First-principles data

[RPBE] L11 CoPt, FM state: net magnetization = 1.1 μB/atom; vs measured: CoPt (CuAu type, P4/mmm): saturation moment per atom = 1 μB (0 K, ordered state)
[BLYP] Cu1 Hg2 Ru1 in P4/mmm: net magnetization = 0.2 μB/atom
[DFT-PBE] Ba3Co4Ge16 in I4/mmm: net magnetization = 0.0 μB/atom
[DFT-PBEsol] Fe3C2Ge in P63/mmc: net magnetization = 0.3 μB/atom
[DFT (r2SCAN)] MnFe2Pt3 in P2/m: net magnetization = 1.9 μB/atom
[revPBE] layered lithium nickel oxide in R-3m: net magnetization = 0.2 μB/atom
[DFT-PBE] Co1 Ru1 in Cmmm: net magnetization = 1.2 μB/atom
[DFT (LDA)] VWS2Se2 in P3m1, on the lattice of TaWS2Se2: net magnetization = 0.1 μB/atom
[DFT-PBEsol] Ga4 Mn1 in Im-3m: net magnetization = 0.0 μB/atom
[PW91] Co1 Fe3 Ni5 Pt3 in Pmm2, +1% isotropic strain within the (001) plane: net magnetization = 1.2 μB/atom
[DFT (LDA)] Cl6 Co1 Cr1, freestanding sheet, uniaxially strained by +4% along a shortest lattice vector: net magnetization = 0.4 μB/atom
[PBE+U] Ge2 Mn1 O7 Rb3 in C2/c: net magnetization = 0.3 μB/atom
[PW91] fcc cobalt: net magnetization = 1.6 μB/atom; vs measured: saturation moment per atom = 1.8 μB (fcc)
[DFT-PBE] La2 Ni1 O6 Si1 in P4/mmm: net magnetization = 0.1 μB/atom
[rSCAN] Cl2 Ni1 O2 Sn1, freestanding sheet, ε = +1.5% along the shortest lattice translation, zero transverse strain: net magnetization = 0.3 μB/atom
[PBE+U] Cr2 Cs1 F9 Rb2 in P6₃/mmc: net magnetization = 0.0 μB/atom